Compound, System, Functional, Remark, Peak total electron-impact ionization cross section [Å²]
gaseous AsOCl3, name: trichlorooxoarsenic, binary-encounter-Bethe (BEB) theory on Hartree-Fock orbitals with an ωB97M-V threshold, this method missed its lab check, 12.7
gaseous imidazole, -, binary-encounter-Bethe (BEB) theory on G0W0 levels//ωB97X-D3(BJ), this method missed its lab check, 11.0